- LaSc5Ag4 (P4/mmm): r2SCAN meta-GGA hyperbolic bandwidth 0.00 eV, ⟨ε2^inter⟩ (800–2500 nm) 28
- FeCo2Ir (P4/mmm): r2SCAN meta-GGA hyperbolic bandwidth 0.00 eV, ⟨ε2^inter⟩ (800–2500 nm) 38
- Mg2Ir2Zn3 (C2/m): r2SCAN meta-GGA hyperbolic bandwidth 0.00 eV, ⟨ε2^inter⟩ (800–2500 nm) 39
- LaRh2GaSi (P4/nmm): r2SCAN meta-GGA hyperbolic bandwidth 0.00 eV, ⟨ε2^inter⟩ (800–2500 nm) 34
- Mg2Ir3Sn (P-3m1): r2SCAN meta-GGA hyperbolic bandwidth 0.00 eV, ⟨ε2^inter⟩ (800–2500 nm) 17
- Sn4SbSeS2 (P2/m): r2SCAN+rVV10 hyperbolic bandwidth 0.00 eV, ⟨ε2^inter⟩ (800–2500 nm) 17
- SmAuBi2 (P4/nmm): r2SCAN+rVV10 hyperbolic bandwidth 0.00 eV, ⟨ε2^inter⟩ (800–2500 nm) 35
- pentacopper silicide (Amm2): r2SCAN meta-GGA hyperbolic bandwidth 0.00 eV, ⟨ε2^inter⟩ (800–2500 nm) 44
- CaInSn2 (P4/mmm): r2SCAN meta-GGA hyperbolic bandwidth 0.00 eV, ⟨ε2^inter⟩ (800–2500 nm) 43
- Cu2ZnSi (R3m): r2SCAN meta-GGA hyperbolic bandwidth 0.00 eV, ⟨ε2^inter⟩ (800–2500 nm) 59
- Y2Pd3CuGe4 (P-4m2): r2SCAN meta-GGA hyperbolic bandwidth 0.00 eV, ⟨ε2^inter⟩ (800–2500 nm) 29
- Sr2NiRh3Ga4 (P-4m2): r2SCAN meta-GGA hyperbolic bandwidth 0.00 eV, ⟨ε2^inter⟩ (800–2500 nm) 47
- Ca4MgPd5 (P4/mmm): r2SCAN meta-GGA hyperbolic bandwidth 0.00 eV, ⟨ε2^inter⟩ (800–2500 nm) 35
- Zn7Ga3 (C2/m): r2SCAN meta-GGA hyperbolic bandwidth 0.00 eV, ⟨ε2^inter⟩ (800–2500 nm) 37
- YMgB (Cmcm): r2SCAN meta-GGA hyperbolic bandwidth 0.00 eV, ⟨ε2^inter⟩ (800–2500 nm) 28
- CaLaNiO4 (I4mm): r2SCAN+U hyperbolic bandwidth 0.30 eV, ⟨ε2^inter⟩ (800–2500 nm) 4.5
- La3RuAl (P-1): r2SCAN meta-GGA hyperbolic bandwidth 0.00 eV, ⟨ε2^inter⟩ (800–2500 nm) 43
- Ta6Nb5Ir (Immm): r2SCAN meta-GGA hyperbolic bandwidth 0.00 eV, ⟨ε2^inter⟩ (800–2500 nm) 38
- MoPd2Au (R-3m): r2SCAN meta-GGA hyperbolic bandwidth 0.00 eV, ⟨ε2^inter⟩ (800–2500 nm) 46
- ScNiB2 (Pnma): r2SCAN meta-GGA hyperbolic bandwidth 0.00 eV, ⟨ε2^inter⟩ (800–2500 nm) 43
- MgPtZn3 (Cmcm): r2SCAN meta-GGA hyperbolic bandwidth 0.00 eV, ⟨ε2^inter⟩ (800–2500 nm) 49
- YMg2Ga3 (P-3m1): r2SCAN meta-GGA hyperbolic bandwidth 0.00 eV, ⟨ε2^inter⟩ (800–2500 nm) 42
- YbPdAl2 (Cmcm): r2SCAN meta-GGA hyperbolic bandwidth 0.00 eV, ⟨ε2^inter⟩ (800–2500 nm) 42
- LaSc2In2 (P4/mbm): r2SCAN meta-GGA hyperbolic bandwidth 0.00 eV, ⟨ε2^inter⟩ (800–2500 nm) 34